First-principles data

Task: estimate the HSE06 result for Na3As (Fm-3m).
Answer: calculated band-gap energy 0.93 eV

Q: What does r²SCANh give for 2H-silicon carbide (#186)?
A: The calculated band-gap energy is 3.23 eV.
In experiments on it, the band gap is 3.2 eV (2H).

Task: estimate the HSE06 result for cubic ZrMgN2 (#227).
Answer: calculated band-gap energy 1.70 eV

Q: What does DD-r²SCANH with spin-orbit coupling give for monoclinic WKO3F (#11)?
A: The calculated band-gap energy is 7.29 eV.

Task: estimate the HSE06 result for rhombohedral AcNaS2 (#166).
Answer: calculated band-gap energy 3.65 eV

Task: estimate the r²SCAN+rVV10 result for monoclinic copper(II) chromate (CuCrO4) (#14).
Answer: calculated band-gap energy 0.82 eV

Task: estimate the r²SCAN result for orthorhombic PtMgCl4 (#65).
Answer: calculated band-gap energy 1.44 eV

Q: What does r²SCAN give for Sb3O3(BO3) (P-1)?
A: The calculated band-gap energy is 3.04 eV.

Task: estimate the HSE06 result for trigonal ZnMn16Ca7As16 (#156).
Answer: calculated band-gap energy 0.48 eV

Task: estimate the r²SCANh result for monoclinic Sn7Al16HgO32 (#6).
Answer: calculated band-gap energy 2.48 eV

Q: What does HSE06 give for trigonal Sc2LuP3 (#164)?
A: The calculated band-gap energy is 0.00 eV.

Q: What does HSE06 give for GdO2 (C2/m)?
A: The calculated band-gap energy is 5.54 eV.

Task: estimate the HSE06 result for K2TaVN4 (Pbca).
Answer: calculated band-gap energy 2.22 eV

Q: What does r²SCAN give for tetragonal Au2Ir4Sc5Na (#123)?
A: The calculated band-gap energy is 0.00 eV.

Task: estimate the HSE06 result for BeAl7Ta16O48 (Cmmm).
Answer: calculated band-gap energy 1.31 eV

Q: What does r²SCAN give for orthorhombic Ni2Sc3Y3 (#26)?
A: The calculated band-gap energy is 0.00 eV.

Q: What does r²SCAN give for tetragonal SnNi2 (#139)?
A: The calculated band-gap energy is 0.00 eV.

Q: What does HSE06 give for trigonal SrB2O3F2 (#157)?
A: The calculated band-gap energy is 9.16 eV.

Task: estimate the HSE06 result for orthorhombic NiLi2TeO6 (#34).
Answer: calculated band-gap energy 2.74 eV

Task: estimate the HSE06 result for rhombohedral Al8InNa6Rb17F48 (#160).
Answer: calculated band-gap energy 6.40 eV

Q: What does HSE06 give for trigonal NiHg2Ag2F18 (#147)?
A: The calculated band-gap energy is 3.12 eV.

Q: What does r²SCAN+U give for orthorhombic AlV2O5B (#55)?
A: The calculated band-gap energy is 2.67 eV.

Task: estimate the HSE06 result for orthorhombic ThAl2CaO6 (#26).
Answer: calculated band-gap energy 6.41 eV

Task: estimate the r²SCAN result for tetragonal CdMgAgTlSe4 (#82).
Answer: calculated band-gap energy 0.50 eV